Compound & Space group & Theory & Remark & Directionally averaged hole effective mass (harmonic mean) [m_0] \\
\hline
F4H2Hg & C2/m & EV93 & doubtful & 3.808 \\
BiGeSbSe4 & R3m & rVV10 & - & 0.377 \\